{"compound": "Mn2Si2Y", "space_group": "I4/mmm, #139", "method": "r2SCAN", "modulus of rigidity [GPa]": 90, "Young's modulus E [GPa]": 219}
{"compound": "Hg3MgSe4", "space_group": "P-43m, #215", "system": "(100) facet", "method": "r2SCAN", "surface energy σ [J/m2]": 0.16}
{"compound": "AgBrHgS", "space_group": "Pmma, #51", "method": "DD-r²SCANH with spin-orbit coupling", "DD-r²SCANH Eg(min. direct) − Eg(fundamental) [eV]": 0.30}
{"compound": "O4RhTa", "space_group": "I41md, #109", "method": "r2SCAN", "formation energy [eV/atom]": -2.19}
{"compound": "BeCd3Se4", "space_group": "P-43m, #215", "method": "PBEsol, with HSE06's band energies", "acoustic-phonon contribution to the hole resistivity, to the nearest 5% [%]": 5, "hole momentum relaxation time [fs]": 18, "μh (best axis, full matrix elements) [cm²/Vs]": 26, "absolute value of the Seebeck coefficient S at p = 10¹⁸ cm⁻³ (p-type, same model) [uV/K]": 550, "hole density-of-states effective mass (HSE06 bands) [mₑ]": 1.99, "product of the hole mobility and the 3/2 power of the relative DOS effective mass [cm²/Vs]": 73}
{"compound": "As2Te4Zr5", "space_group": "R-3m, #166", "method": "r²SCAN+D4", "modulus of rigidity [GPa]": 31, "Young's modulus E [GPa]": 78}
{"compound": "Hf3InN2", "space_group": "P63/mmc, #194", "system": "(20-21) facet", "method": "r2SCAN", "surface energy σ [J/m2]": 1.72}
{"compound": "GeLi2PbS4", "space_group": "I-42m, #121", "method": "r2SCAN", "bulk modulus B [GPa]": 41}